Compound & Space group & System & Method & Remark & Result \\
\hline
stannite CdCu2GeSe4 & I-42m & Sb-on-Ge substitution (Sb_Ge), 1 of 4 replaced & HSE06 & doubtful: it includes the strain energy of another functional's geometry & ΔE_sub 1.39 eV \\
Ca2Nb2O7 & Fd-3m & Ba substituting for Nb, 1 in 8 & LDA & doubtful: it includes the strain energy of another functional's geometry & ΔE_sub 7.72 eV \\
(110) tetragonal NiIr3 surface & P4/mmm & 3.8 Å thick & vdW-DF-cx & doubtful: it includes the strain energy of another functional's geometry & surface energy per unit area 3.59 J/m2 \\
orthorhombic AgCs3F4 & Immm & - & HSE06 & - & computed energy band gap 4.05 eV \\
(100) tetragonal PtFe3 surface & I4/mmm & 3.7 Å thick & PBEsol & - & density of states N(E) averaged over approximately EF ± 0.2 eV 1.159 states/eV per atom; spin polarization near EF -62.89 %; highest spin magnetic moment among all atomic sites 2.940 Bohr magnetons \\
Sc6InGa & P4/mmm & neutral Sc vacancy (next to 4 In and 8 Sc), 32-atom cell, from the pure elements & LDA & doubtful: it includes the strain energy of another functional's geometry & E_form 1.80 eV \\
monoclinic Ga2In3Al3P2As6 & Cm & - & r2SCAN & - & hole effective mass (harmonic mean over directions) 0.212 m0; energy of mixing ΔE_mix (reference states: In3GaPAs3 and Al3GaPAs3, both in space group P3m1) 2.011 meV/atom \\
Cs3HSe2O8 phase III & - & P-on-O substitution (P_O) (site 2 of 3), P doping level: 12.5% & PBEsol & doubtful & computed largest eigenvalue gap in the neighborhood of the Fermi level 1.713 eV \\
TiVWMn & F-43m & (110) surface, 8.5 Å film & r2SCAN & - & surface energy per unit area 2.81 J/m2 \\
hexagonal SnFe3Ta2 & P6_3/mmc & neutral Ta vacancy (V_Ta), supercell size: 36 atoms & HSE06 & - & density of states N(E) averaged over approximately EF ± 0.4 eV 0.582 states/eV per atom; spin polarization near EF -6.59 %; total spin moment ms of the cell 46.89 Bohr magnetons; highest spin magnetic moment among all atomic sites 3.022 Bohr magnetons \\
(11-20) trigonal Ta2BaO6 surface & P-31m & 5.3 Å thick & r2SCAN & - & ionization potential (IP) 6.55 eV \\
orthorhombic Ga4AgAu3Sr2 & C222 & Cu-on-Au substitution (Cu_Au) (5-fold site), 1 of 9 replaced & HSE06 & - & ΔE_sub 0.77 eV \\